DFT results

At the r2SCAN meta-GGA level, interstitial O at the Σ9 (221)[1-10] symmetric tilt grain boundary in fluorite CoSi2 (areal solute density 0.79 atoms/nm²) (remark: not checked against measurements) shows a segregation energy at the most favourable site relative to the corresponding bulk CoSi₂ site, negative if bound of -1.18 eV.